DFT results

1. ordered Rb2S0.5Se0.5 (space group P4/mmm, No. 123), -0.5% biaxial strain in the (001) plane: HSE03+SOC (remark: without LO-TO splitting) ω_max(Γ) 157 1/cm